Computed values

monoclinic K<sub>2</sub>CdAsH in P2<sub>1</sub>/m, monoclinic, neutral oxygen interstitial (O<sub>i</sub>), 30-atom cell, from the pure elements by DFT (PBEsol) (remark: doubtful: it relaxed to a cell whose proportions differ from the given one's by over 8%) -> E<sub>form</sub> -3.37 eV
monoclinic LaZr<sub>2</sub>NbO<sub>8</sub> in C2, monoclinic, neutral zirconium monovacancy (V<sub>Zr</sub>) (4-fold site), 24-atom cell, from the pure elements by TM (remark: doubtful: it includes the strain energy of another functional's geometry) -> E<sub>form</sub> 14.66 eV
hexagonal molybdenum phosphide in P6<sub>3</sub>/mmc, hexagonal, neutral phosphorus interstitial (P<sub>i</sub>), under +1% of biaxial strain in the (0001) plane, 36-atom cell, P-rich by PET-OMAD-S (machine-learned potential) -> E<sub>form</sub> 2.60 eV
Ba2PdAu6Si in R-3m, neutral Ba interstitial, 30-atom cell, from the pure elements by DFT (PBEsol) -> E<sub>form</sub> 0.11 eV
rhombohedral Fe<sub>4</sub>CoGe<sub>2</sub> in R-3m, rhombohedral, neutral antisite cobalt on the iron sublattice (Co<sub>Fe</sub>) (next to 3 Co, 7 Fe and 4 Ge), 28-atom cell, from the pure elements by DFT (r2SCAN) -> E<sub>form</sub> -0.27 eV
hexagonal Zr<sub>6</sub>CoSn<sub>2</sub> in P-62m, hexagonal, neutral antisite zirconium on the tin sublattice (Zr<sub>Sn</sub>), 27-atom cell, from the pure elements by hybrid DFT (HSE06) (remark: doubtful: it includes the strain energy of another functional's geometry) -> E<sub>form</sub> 2.06 eV
high-pressure hexagonal lithium carbonate, neutral oxygen interstitial (O<sub>i</sub>), 36-atom cell, from the pure elements by DFT (r2SCAN) -> E<sub>form</sub> 2.97 eV
triclinic PbSnS<sub>2</sub> in P-1, triclinic, neutral lead monovacancy (V<sub>Pb</sub>), 32-atom cell, from the pure elements by r²SCAN+rVV10 (remark: doubtful: the cells may differ in a second way, such as a distortion that only some of them made, so their differences needn't come from the stated change) -> E<sub>form</sub> 1.04 eV
Lu5Ge3C in P63/mcm, neutral Ge-on-C antisite, 36-atom cell, from the pure elements by PET-OMat-S (machine-learned potential) -> E<sub>form</sub> 0.29 eV
Be12Nb in I4/mmm, neutral Be-on-Nb antisite, 52-atom cell, Nb-rich by MS-PBEl (remark: doubtful: it includes the strain energy of another functional's geometry) -> E<sub>form</sub> 3.30 eV
orthorhombic HgZnSTe in I2<sub>1</sub>2<sub>1</sub>2<sub>1</sub>, orthorhombic, neutral mercury monovacancy (V<sub>Hg</sub>), 32-atom cell, from the pure elements by GAM (remark: doubtful: it includes the strain energy of another functional's geometry) -> E<sub>form</sub> 0.40 eV
YC2 in C2/m, neutral C vacancy (next to 1 C), 24-atom cell, Y-rich by SevenNet-0 (machine-learned potential) -> E<sub>form</sub> -0.23 eV
Ba5InSi2 in I4/mcm, neutral Si vacancy, 32-atom cell, from the pure elements by PET-OMat-S (machine-learned potential) -> E<sub>form</sub> 1.13 eV
hexagonal Sc<sub>5</sub>As<sub>3</sub> in P6<sub>3</sub>/mcm, hexagonal, neutral arsenic monovacancy (V<sub>As</sub>), 32-atom cell, As-rich by hybrid DFT (HSE06) (remark: doubtful: it includes the strain energy of another functional's geometry) -> E<sub>form</sub> 4.60 eV
Zr4NbN5 in R-3m, neutral N vacancy (site 3 of 3), 30-atom cell, from the pure elements by r²SCAN+SOC (remark: doubtful: it includes the strain energy of another functional's geometry) -> E<sub>form</sub> 3.53 eV
tetragonal Zr<sub>2</sub>CoAl<sub>8</sub> in P4/mmm, tetragonal, neutral zirconium interstitial (Zr<sub>i</sub>), 33-atom cell, from the pure elements by DFT (PBEsol) -> E<sub>form</sub> 1.59 eV
monoclinic Nb<sub>2</sub>W<sub>2</sub>S<sub>3</sub>Se<sub>5</sub> in Pm, monoclinic, neutral tungsten monovacancy (V<sub>W</sub>) (next to 2 S and 4 Se), 24-atom cell, from the pure elements by rVV10 -> E<sub>form</sub> 3.46 eV
triclinic CuHgF<sub>5</sub> in P-1, triclinic, neutral mercury monovacancy (V<sub>Hg</sub>), 28-atom cell, from the pure elements by mBEEF (remark: doubtful: it includes the strain energy of another functional's geometry) -> E<sub>form</sub> 5.54 eV
hexagonal Ta<sub>3</sub>NiS<sub>6</sub> in P6<sub>3</sub>22, hexagonal, neutral antisite nickel on the sulfur sublattice (Ni<sub>S</sub>), 40-atom cell, from the pure elements by DFT (PBEsol) -> E<sub>form</sub> 2.96 eV
Ba3GaO5 in I4/mcm, neutral Ba vacancy (8-fold site), 36-atom cell, from the pure elements by optB88-vdW (remark: doubtful: it includes the strain energy of another functional's geometry) -> E<sub>form</sub> 8.83 eV
monoclinic Bi<sub>2</sub>InSe<sub>4</sub>Cl in C2/m, monoclinic, neutral selenium monovacancy (V<sub>Se</sub>) (next to 1 Bi and 2 In), 24-atom cell, from the pure elements by MACE-MPA-0 (machine-learned potential) (remark: doubtful: it relaxed to a cell whose proportions differ from the given one's by over 8%) -> E<sub>form</sub> 1.23 eV
tetragonal ScHf<sub>3</sub>Ir<sub>12</sub> in P4/mmm, tetragonal, neutral helium interstitial (He<sub>i</sub>), 32-atom cell, from the pure elements by DFT (PBEsol) -> E<sub>form</sub> 4.20 eV
rhombohedral Co<sub>4</sub>NiCu<sub>3</sub> in R-3m, rhombohedral, neutral antisite copper on the cobalt sublattice (Cu<sub>Co</sub>) (next to 6 Co, 4 Cu and 2 Ni), 32-atom cell, from the pure elements by PET-OMat-S (machine-learned potential) -> E<sub>form</sub> 0.04 eV
tetragonal NbNi<sub>2</sub> in I4/mmm, tetragonal, neutral niobium monovacancy (V<sub>Nb</sub>), 27-atom cell, Ni-rich by DFT (PBEsol) -> E<sub>form</sub> 2.48 eV
cubic Cr<sub>2</sub>GaSe<sub>4</sub> in Fd-3m, cubic, neutral antisite selenium on the gallium sublattice (Se<sub>Ga</sub>), 28-atom cell, from the pure elements by MACE-MPA-0 (machine-learned potential) -> E<sub>form</sub> 1.77 eV
rhombohedral Ca<sub>2</sub>Rh<sub>3</sub>As in R-3m, rhombohedral, neutral antisite arsenic on the rhodium sublattice (As<sub>Rh</sub>), 24-atom cell, from the pure elements by SOGGA (remark: doubtful: it includes the strain energy of another functional's geometry) -> E<sub>form</sub> -0.29 eV
RhCoNi4Al6 in Pmm2, neutral Co-on-Al antisite (next to 6 Al, 2 Co, 4 Ni and 2 Rh), 24-atom cell, from the pure elements by DFT (PBEsol) -> E<sub>form</sub> 1.80 eV
orthorhombic Ti<sub>2</sub>NbB<sub>4</sub> in Immm, orthorhombic, neutral titanium monovacancy (V<sub>Ti</sub>), 35-atom cell, from the pure elements by r²SCAN+rVV10 -> E<sub>form</sub> 5.18 eV
tetragonal ZrTiGe<sub>2</sub>Te<sub>2</sub> in P4mm, tetragonal, neutral titanium monovacancy (V<sub>Ti</sub>), 24-atom cell, from the pure elements by vdW-DF3-opt2 -> E<sub>form</sub> 2.39 eV
triclinic MgPb<sub>6</sub>S<sub>7</sub> in P-1, triclinic, neutral lithium interstitial (Li<sub>i</sub>), 28-atom cell, from the pure elements by MACE-MPA-0 (machine-learned potential) -> E<sub>form</sub> -0.61 eV
orthorhombic CaPbHf<sub>2</sub>O<sub>6</sub> in Imm2, orthorhombic, neutral oxygen monovacancy (V<sub>O</sub>) (site 1 of 3), 40-atom cell, from the pure elements by r²SCAN+rVV10 -> E<sub>form</sub> 6.55 eV
monoclinic Ba<sub>2</sub>MgAl<sub>2</sub>As<sub>4</sub> in C2/m, monoclinic, neutral arsenic monovacancy (V<sub>As</sub>) (3-fold site), 36-atom cell, from the pure elements by DFT (r2SCAN) -> E<sub>form</sub> 3.49 eV